Simulation summary

At the PBEsol (partly with r2SCAN force constants) + T-matrix and Boltzmann transport level, a H interstitial in ZnInGaO4 [R3m] (ordered model, q = +1, n_def = 1×10²⁰ cm⁻³, without phonon-carrier scattering) (remark: the same calculation in r2SCAN missed its lab check on dopants that give free carriers; the defect's scattering is probably a little low; the real, disordered material conducts heat much less well; rough, as an atom is too loosely held to be harmonic) shows a mean phonon scattering rate at 0.5 THz due solely to defect-induced IFC changes of 0.13 ns⁻¹, a mean phonon scattering rate at 1 THz due solely to defect-induced IFC changes of 2.2 ns⁻¹, a mean phonon scattering rate at 1.5 THz due solely to defect-induced IFC changes of 22 ns⁻¹, a mean phonon scattering rate at 2 THz due solely to defect-induced IFC changes of 110 ns⁻¹, a mean phonon scattering rate at 3 THz due solely to defect-induced IFC changes of 72 ns⁻¹ and a mean phonon scattering rate at 4 THz due solely to defect-induced IFC changes of 57 ns⁻¹.
According to DFT (LDA), ZrO2 with the monoclinic P21/c structure, Sr acceptors on 3.12% of the cation sublattice, O-site vacancies (1.56%) providing charge compensation (εxx = εyy = -2% referred to the polar phase's (001) plane, this phase's own lowest-energy orientation, one SQS realization, Zr31SrO63) (remark: not checked against measurements) has a relative energy with respect to the ferroelectric Pca2_1 film of -13.7 meV per formula unit.